Computed values

According to r2SCAN+rVV10//rev-vdW-DF2, AlCl(ad) + H(ad) → Al(ad) + HCl(ad) on Al/Ru-terminated RuAl(110) (remark: the same calculation in rev-vdW-DF2 missed its lab check; the path's real top is probably higher; only an estimate, as no saddle converged; the slab's lower magnetic state isn't used) has a reaction barrier referenced to the separately adsorbed reactants of 2.64 eV.
At the optB88-vdW//rev-vdW-DF2 level, the surface reaction CH2CH(ads) + O(ads) → C2H2(ads) + OH(ads) on Ir(100) (remark: the same calculation in rev-vdW-DF2 missed its lab check) shows a reaction barrier referenced to the separately adsorbed reactants of 0.89 eV.
According to optB88-vdW//rev-vdW-DF2, the reaction Rh(MeCp)(chd)* + O* → Rh(cyclo[CH2CHCHCHCHCH])(MeCp)* + OH* on Rh(211) precovered with 7.9 O per nm² (1.78 nm² cell, chd: 1,3-cyclohexadiene) (remark: the same calculation in rev-vdW-DF2 missed its lab check on clean surfaces' barriers; the layer rearranges into a higher form than its reference, and a lower one may exist; an adsorbate's ring lies on the surface, and has nearly left its metal) has a reaction barrier referenced to the separately adsorbed reactants of 0.91 eV.
At the rev-vdW-DF2 level, the surface reaction SiCH3* + H* → CH4* + Si* on the Si-terminated Mo5Si3(110) surface (remark: this method missed its lab check; a lower path, on which other bonds change too, may exist) shows a reaction barrier referenced to the separately adsorbed reactants of 2.63 eV.
According to rev-vdW-DF2, the reaction Ni(CH2CHCH2)(Cp)* + H* → Ni(CH2CHCH2)* + CpH* on Al-terminated NiAl(100) (remark: this method missed its lab check; only an estimate, as no saddle converged) has a reaction barrier referenced to the separately adsorbed reactants of 0.90 eV.
According to RPBE//rev-vdW-DF2, the reaction MoF2* + H* → MoF* + HF* on Mo(321) has a reaction barrier referenced to the separately adsorbed reactants of 1.86 eV.
According to optB88-vdW//rev-vdW-DF2, the reaction Cu(CH3)* + H* → Cu* + CH4* on Al/Cu-terminated η2-CuAl(001) (axes b < c < a) (remark: the same calculation in rev-vdW-DF2 missed its lab check; a lower minimum lies just before the saddle) has a reaction barrier referenced to the separately adsorbed reactants of 1.20 eV.
At the rev-vdW-DF2 level, the reaction of adsorbed CH3OH with adsorbed O to give adsorbed CH3O and adsorbed OH on Ru(10-15) pre-covered with 8.9 O atoms per nm² (lateral cell area: 1.35 nm²) (remark: this method missed its lab check on clean surfaces' barriers; the layer rearranges into a higher form than its reference, and a lower one may exist; the search may have missed a lower arrangement of the layer; a lower minimum lies just before the saddle; the top lies below the separated reactants or products) shows a reaction barrier referenced to the separately adsorbed reactants of -0.09 eV.
According to r2SCAN+rVV10//rev-vdW-DF2, the reaction MoO2Br2* + SiCl3* → MoO2Br* + SiBrCl3* on Mo/Si-terminated tetragonal MoSi2(110) (remark: the same calculation in rev-vdW-DF2 missed its lab check) has a reaction barrier referenced to the separately adsorbed reactants of 0.80 eV.
At the optB88-vdW//rev-vdW-DF2 level, the reaction ZrI* + H* → Zr* + HI* on Si-terminated ZrSi2(021) (axes c < a < b) (remark: the same calculation in rev-vdW-DF2 missed its lab check; the path's real top is probably higher; probably too high; only an estimate, as no saddle converged) shows a reaction barrier referenced to the separately adsorbed reactants of 2.62 eV.
According to optB88-vdW//rev-vdW-DF2, Al(CH3CH(CH2)CH3)3* + NiCl2* → Al(CH3CH(CH2)CH3)3Cl* + NiCl* on the Al-terminated Ni2Al3(10-11) surface (remark: the same calculation in rev-vdW-DF2 missed its lab check; the barrier may be far too high, as the path may not begin at the reactant's lowest pose; only an estimate, as no saddle converged) has a reaction barrier referenced to the separately adsorbed reactants of 0.52 eV.
At the rev-vdW-DF2 level, the reaction Al(CH3)2* + ZrF4* → Al(CH3)2F* + ZrF3* on Al-terminated D023-ZrAl3(110) (remark: this method missed its lab check; the saddle has no imaginary mode on a rigid slab) shows a reaction barrier referenced to the separately adsorbed reactants of 0.66 eV.
At the optB88-vdW//rev-vdW-DF2 level, the reaction Hf(CH3)2Cp2* + H* → Hf(CH3)2(Cp)* + CpH* on Hf/N-terminated HfN(100) (remark: the same calculation in rev-vdW-DF2 missed its lab check; an adsorbed state has a lower form, perhaps behind a barrier; the saddle is only one stage's, and another may be higher; a lower minimum lies just before the saddle; DFT didn't follow the whole path) shows a reaction barrier referenced to the separately adsorbed reactants of 1.39 eV.
At the optB88-vdW//rev-vdW-DF2 level, the surface reaction TiI4* + Al* ⟶ TiI3* + AlI* over Al-terminated Al3Ti(110) with 17.1 nm⁻² of preadsorbed Al (lateral cell area: 1.4 nm²) (remark: the same calculation in rev-vdW-DF2 missed its lab check on clean surfaces' barriers; an adsorbed state may be short-lived; it may split as it lands; the surface itself rearranges; the layer rearranges into a higher form than its reference, and a lower one may exist; only an estimate, as no saddle converged) shows a reaction barrier referenced to the separately adsorbed reactants of 0.05 eV.